At the rev-vdW-DF2 level, solid Zr(C9H19O4Si2)2(OSiMe3)2 (C9H19O4Si2 has SMILES C[Si](C)(C)OC(=O)C=C([O-])O[Si](C)(C)C) (molecular crystal, space group C2/c, 2 formula units per primitive cell) (remark: the volume may be wrong, to judge by measurements) shows a mean Zr-O bond length of 2.103 Å, a shortest intermolecular O-H contact of 2.41 Å, a shortest intermolecular H-H contact of 2.22 Å and a shortest intermolecular C-H contact of 2.82 Å.